Computed values

VSnSe4 [P2/m, no. 10] / MACE-MPA-0 (machine-learned potential) (remark: doubtful: it includes the strain energy of another functional's geometry) / energy of mixing from SnSe2 and VSe2 in the P-3m1 structure: 67.63 meV/atom